First-principles data

We ran r²SCAN+rVV10 on C$_5$H$_6$Cl$_3$GeN in P2$_1$/c and found that its quadrupole coupling size (Ge) is 50.1 MHz and its highest NQR line (Ge) is 8.35 MHz.
We ran r2SCAN meta-GGA on CoPt$_5$Bi in P4/mmm and found that its quadrupole coupling size (Bi) is 150 MHz and its highest NQR line (Bi) is 24.9 MHz.
When CsFeBP$_2$O$_8$(OH) in P2$_1$/c is calculated with r²SCAN+U, the quadrupole coupling size (B) is 0.197 MHz and the highest NQR line (B) is 0.103 MHz.
We ran r2SCAN meta-GGA on VMo$_5$B$_4$ in P4/m and found that its quadrupole coupling size (B) is 0.223 MHz and its highest NQR line (B) is 0.128 MHz.
We ran r2SCAN meta-GGA on Nb$_2$Cr$_3$Ir in P6$_3$/mmc and found that its quadrupole coupling size (Cr) is 6.19 MHz and its highest NQR line (Cr) is 3.19 MHz.
When SrCaSn$_3$ in Cmcm is calculated with r2SCAN meta-GGA, the quadrupole coupling size (Ca) is 0.548 MHz and the highest NQR line (Ca) is 0.113 MHz.
When V$_3$Cr$_3$Si$_2$ in R32 is calculated with r2SCAN meta-GGA, the quadrupole coupling size (Cr) is 7.71 MHz, the highest NQR line (Cr) is 3.85 MHz and the field gradient Vzz (Si) is 0.02 ×10²¹ V/m².
We ran r2SCAN meta-GGA on Nb$_2$V$_3$Ni in P6$_3$/mmc and found that its quadrupole coupling size (V) is 3.46 MHz, its highest NQR line (V) is 0.722 MHz, its field gradient Vzz (Ni) is 0.56 ×10²¹ V/m², its field gradient's asymmetry (Ni) is 0.00, its quadrupole coupling size (Ni) is 2.19 MHz and its highest NQR line (Ni) is 1.10 MHz.
We ran r2SCAN meta-GGA on La2Ni3CuGa4 in P-4m2 and found that its quadrupole coupling size (Cu) is 14.3 MHz and its highest NQR line (Cu) is 7.13 MHz.
We ran r2SCAN meta-GGA on Y$_2$RhIrAl in Imm2 and found that its quadrupole coupling size (Al) is 16.2 MHz and its highest NQR line (Al) is 4.61 MHz.
When HfZr$_2$Ni in Cmcm is calculated with r2SCAN meta-GGA, the quadrupole coupling size (Zr) is 17.5 MHz, the highest NQR line (Zr) is 5.19 MHz, the field gradient Vzz (Ni) is 6.20 ×10²¹ V/m², the field gradient's asymmetry (Ni) is 0.00, the quadrupole coupling size (Ni) is 24.3 MHz and the highest NQR line (Ni) is 12.1 MHz.
We ran r²SCAN+rVV10 on CsRb$_2$Ag$_3$Sb$_2$ in R$\bar{3}$m and found that its quadrupole coupling size (Sb) is 77.1 MHz and its highest NQR line (Sb) is 23.1 MHz.
When Sr$_2$NiCu$_3$Sn$_4$ in P$\bar{4}$m2 is calculated with r2SCAN meta-GGA, the quadrupole coupling size (Ni) is 0.649 MHz and the highest NQR line (Ni) is 0.325 MHz.
We ran r2SCAN meta-GGA on Ca$_2$IrInC in P4/mmm and found that its quadrupole coupling size (In) is 211 MHz, its highest NQR line (In) is 35.2 MHz, its field gradient Vzz (C) is -5.23 ×10²¹ V/m² and its field gradient's asymmetry (C) is 0.00.
When C$_{27}$H$_{29}$NO$_6$S in P1 is calculated with r²SCAN+rVV10, the quadrupole coupling size (S) is 2.82 MHz and the highest NQR line (S) is 1.46 MHz.
When Rb$_2$Pu$_2$HfS$_6$ in C2/m is calculated with r²SCAN+rVV10, the quadrupole coupling size (Hf) is 191 MHz and the highest NQR line (Hf) is 40.8 MHz.